Computed values

## (100) NiZn4Zr surface (space group Pmma, no. 51), spin-unpolarized
r²SCAN results
surface energy γ: 1.54 J m⁻²

## (111) Ca2HfO4 surface (space group Pbam, no. 55)
r²SCAN results
surface energy γ: 1.20 J m⁻²

## (100) CuMg3O4 surface (space group I4/mmm, no. 139)
r²SCAN results
surface energy γ: 0.91 J m⁻²

## Ni3Ir2 (space group R-3m), (01-15) surface
r²SCAN results
surface energy γ: 2.18 J m⁻²

## (001) AlLiOY2 surface (space group P4/mmm, no. 123)
r²SCAN results
surface energy γ: 1.28 J m⁻²

## (001) calcium ferrite-type CaAl2O4 surface (space group Pnma, no. 62)
r2SCAN+rVV10 results
surface energy γ: 1.95 J m⁻²

## (112) Ag2Au2In surface (space group C2/m, no. 12)
r²SCAN results
surface energy γ: 0.77 J m⁻²

## ZnBeSi2N4 (space group I-4), (112) surface
r²SCAN results
remark: may be polar
surface energy γ: 3.01 J m⁻²

## orthorhombic I (space group Cmce), (010) surface
r2SCAN+rVV10 results
remark: perhaps lowered by a distortion
surface energy γ: 0.17 J m⁻²

## (10-11) NaO6SbSr3 surface (space group R-3c, no. 167)
r²SCAN results
remark: may be polar
surface energy γ: 1.25 J m⁻²

## (130) BiLaSn surface (space group Cmcm, no. 63)
r2SCAN+rVV10 results
surface energy γ: 0.88 J m⁻²

## (11-21) C14 TiZn2 surface (space group P63/mmc, no. 194)
r²SCAN results
surface energy γ: 1.83 J m⁻²